{"compound": "Ra3LaO4", "space_group": "C2/m", "method": "DFT (r2SCAN)", "elongation of the equilibrium shape": 1.4, "flatness of the equilibrium shape": 1.241, "share of the equilibrium shape on its main form of face [%]": 47, "formation energy of a 5 nm particle [eV per atom]": -2.637}